Calculations on ilmenite-type ZnTiO3 (R-3) with r²SCAN yield an E_ST (electron) of 0.51 eV, a separation between the self-trapped electron level and the bottom of the conduction band of 1.30 eV and a depth of the self-trapped electron level on Ti of 1.30 eV. With r²SCAN, we obtain for sodium orthoniobate (P2/c) an E_ST (electron) of 0.82 eV, a separation between the self-trapped electron level and the bottom of the conduction band of 2.00 eV and a depth of the self-trapped electron level on Nb of 2.00 eV. Calculations on WSnNaCs4O3F9 (Pm) with r²SCAN yield an E_ST (electron) of 1.74 eV, a separation between the self-trapped electron level and the bottom of the conduction band of 3.79 eV and a small electron polaron binding energy on a metal or metalloid site of 1.74 eV. With r²SCAN, we obtain for NbSbO5 (Cc) an E_ST (electron) of 0.30 eV and a separation between the self-trapped electron level and the bottom of the conduction band of 0.95 eV. With r²SCAN, we obtain for Hf3Sc4O12 (P-1) an E_ST (electron) of 0.48 eV, a separation between the self-trapped electron level and the bottom of the conduction band of 1.43 eV and a depth of the self-trapped electron level on Sc of 1.43 eV. Calculations on tin tungstate (Pnma) with r²SCAN yield an E_ST (electron) of 0.90 eV, a separation between the self-trapped electron level and the bottom of the conduction band of 2.30 eV and a small electron polaron binding energy on a metal or metalloid site of 0.90 eV. With r²SCAN, we obtain for Ti2GeO6 (P321) an E_ST (electron) of 0.11 eV and a separation between the self-trapped electron level and the bottom of the conduction band of 0.75 eV. With r²SCAN, we obtain for Ta3K3Si2O13 (P-62m) an E_ST (electron) of 0.12 eV and a separation between the self-trapped electron level and the bottom of the conduction band of 0.87 eV.